* PtNi$_2$(001) surface in I4$_1$/amd, 11.0 Å slab: PBEsol magnetic moment per atom 0.6 μ_B/atom
* Ni$_2$Cu(110) surface in C2/c, 10.7 Å slab: HSE06 (remark: doubtful: the cells may be in different spin or electronic states, so their differences needn't come from the stated change) magnetic moment per atom 0.6 μ_B/atom